1. trigonal ReAcMgO6 (P312): TASK effective mass of electrons 1.44 m_0
2. RaGaAs (P3m1): HISS effective mass of electrons 0.32 m_0